MgZr2In3 (Cmmm) | r²SCAN | absolute value of eQV_zz/h at the zirconium nucleus: 16.2 MHz | highest zero-field quadrupole resonance frequency of the Zr nuclei: 4.80 MHz
CuAu₄Al (Cmmm) | r²SCAN | absolute value of eQV_zz/h at the aluminum nucleus: 1.15 MHz | highest zero-field quadrupole resonance frequency of the Al nuclei: 0.340 MHz
Sc₂ZrNi₄Ge₂Si₂ (Immm) | r²SCAN | absolute value of eQV_zz/h at the zirconium nucleus: 4.98 MHz | highest zero-field quadrupole resonance frequency of the Zr nuclei: 1.41 MHz | main component V_zz of the EFG tensor at Ni: -2.59 ×10²¹ V/m² | EFG asymmetry parameter η at the Ni site: 0.40 | absolute value of eQV_zz/h at the nickel nucleus: 10.1 MHz | highest zero-field quadrupole resonance frequency of the Ni nuclei: 5.20 MHz
Ba₅Er₂Al₂ZrO₁₃ (P6₃/mmc) | r²SCAN | absolute value of eQV_zz/h at the zirconium nucleus: 14.8 MHz | highest zero-field quadrupole resonance frequency of the Zr nuclei: 4.43 MHz
BaMnF₄ (barium manganese fluoride) (I4₁/amd) | r²SCAN+U | absolute value of eQV_zz/h at the manganese nucleus: 46.9 MHz | highest zero-field quadrupole resonance frequency of the Mn nuclei: 14.1 MHz | main component V_zz of the EFG tensor at F: 4.32 ×10²¹ V/m² | EFG asymmetry parameter η at the F site: 0.15
NiGa(BO₃)₂ (P-1) | r²SCAN+U | absolute value of eQV_zz/h at the gallium nucleus: 26.2 MHz | highest zero-field quadrupole resonance frequency of the Ga nuclei: 13.2 MHz | main component V_zz of the EFG tensor at B: 2.80 ×10²¹ V/m² | EFG asymmetry parameter η at the B site: 0.13 | absolute value of eQV_zz/h at the boron nucleus: 2.74 MHz | highest zero-field quadrupole resonance frequency of the B nuclei: 1.38 MHz
TaV₂Mo₃ (P4/mmm) | r²SCAN | absolute value of eQV_zz/h at the vanadium nucleus: 0.452 MHz | highest zero-field quadrupole resonance frequency of the V nuclei: 0.097 MHz
LaCmO2Cl2 (P4mm) | r²SCAN | absolute value of eQV_zz/h at the oxygen nucleus: 0.660 MHz | highest zero-field quadrupole resonance frequency of the O nuclei: 0.176 MHz
Ti₃PdIn₂ (P4/mmm) | r²SCAN | absolute value of eQV_zz/h at the indium nucleus: 244 MHz | highest zero-field quadrupole resonance frequency of the In nuclei: 40.6 MHz
SrZnGa₃ (I4mm) | r²SCAN | absolute value of eQV_zz/h at the zinc nucleus: 7.02 MHz | highest zero-field quadrupole resonance frequency of the Zn nuclei: 2.10 MHz
HfZrTiNiPd₃As₄ (Pm) | r²SCAN | absolute value of eQV_zz/h at the zirconium nucleus: 20.0 MHz | highest zero-field quadrupole resonance frequency of the Zr nuclei: 5.75 MHz | main component V_zz of the EFG tensor at Ti: -2.04 ×10²¹ V/m² | EFG asymmetry parameter η at the Ti site: 0.39 | absolute value of eQV_zz/h at the titanium nucleus: 12.2 MHz | highest zero-field quadrupole resonance frequency of the Ti nuclei: 2.57 MHz
ScPd₈Bi₂ (Immm) | r²SCAN | absolute value of eQV_zz/h at the bismuth nucleus: 196 MHz | highest zero-field quadrupole resonance frequency of the Bi nuclei: 31.9 MHz
Sr₃MnNb₂O₉ (P-3m1) | r²SCAN+U | absolute value of eQV_zz/h at the niobium nucleus: 10.3 MHz | highest zero-field quadrupole resonance frequency of the Nb nuclei: 1.72 MHz
Ca3InBi2N (Immm) | r²SCAN+rVV10 | absolute value of eQV_zz/h at the bismuth nucleus: 432 MHz | highest zero-field quadrupole resonance frequency of the Bi nuclei: 70.9 MHz | main component V_zz of the EFG tensor at N: 8.41 ×10²¹ V/m² | EFG asymmetry parameter η at the N site: 0.26 | absolute value of eQV_zz/h at the nitrogen nucleus: 4.16 MHz | highest zero-field quadrupole resonance frequency of the N nuclei: 3.39 MHz
La₃Al₂Ge₂ (Immm) | r²SCAN | absolute value of eQV_zz/h at the germanium nucleus: 16.7 MHz | highest zero-field quadrupole resonance frequency of the Ge nuclei: 2.75 MHz
LaRu₂PN (Cmcm) | r²SCAN | absolute value of eQV_zz/h at the nitrogen nucleus: 0.226 MHz | highest zero-field quadrupole resonance frequency of the N nuclei: 0.207 MHz
Na₃Cr₂SbTe₆ (C2/m) | r²SCAN+rVV10 | absolute value of eQV_zz/h at the antimony nucleus: 15.4 MHz | highest zero-field quadrupole resonance frequency of the Sb nuclei: 4.53 MHz
HfNiZn (P-62m) | r²SCAN | absolute value of eQV_zz/h at the zinc nucleus: 3.43 MHz | highest zero-field quadrupole resonance frequency of the Zn nuclei: 0.944 MHz
TlCdZrF₇ (Cmcm) | r²SCAN | absolute value of eQV_zz/h at the zirconium nucleus: 9.98 MHz | highest zero-field quadrupole resonance frequency of the Zr nuclei: 2.91 MHz
ZnNi₂O₄ (I4₁/amd) | r²SCAN+U | absolute value of eQV_zz/h at the nickel nucleus: 18.6 MHz | highest zero-field quadrupole resonance frequency of the Ni nuclei: 9.44 MHz | main component V_zz of the EFG tensor at O: -4.79 ×10²¹ V/m² | EFG asymmetry parameter η at the O site: 0.12 | absolute value of eQV_zz/h at the oxygen nucleus: 2.96 MHz | highest zero-field quadrupole resonance frequency of the O nuclei: 0.886 MHz
MnAm2SbO7 (Imma) | r²SCAN+U | absolute value of eQV_zz/h at the antimony nucleus: 185 MHz | highest zero-field quadrupole resonance frequency of the Sb nuclei: 54.0 MHz
ZrTa₂B₆ (P6/mmm) | r²SCAN | absolute value of eQV_zz/h at the tantalum nucleus: 896 MHz | highest zero-field quadrupole resonance frequency of the Ta nuclei: 192 MHz | main component V_zz of the EFG tensor at B: -0.19 ×10²¹ V/m² | EFG asymmetry parameter η at the B site: 0.58 | absolute value of eQV_zz/h at the boron nucleus: 0.184 MHz | highest zero-field quadrupole resonance frequency of the B nuclei: 0.097 MHz
LiAl(NH₂)₄ (lithium tetraamidoaluminate) (P2₁/c) | r²SCAN+rVV10 | absolute value of eQV_zz/h at the aluminum nucleus: 1.61 MHz | highest zero-field quadrupole resonance frequency of the Al nuclei: 0.435 MHz
SrPaUS₆ (P-31c) | r²SCAN+rVV10 | absolute value of eQV_zz/h at the sulfur nucleus: 0.840 MHz | highest zero-field quadrupole resonance frequency of the S nuclei: 0.471 MHz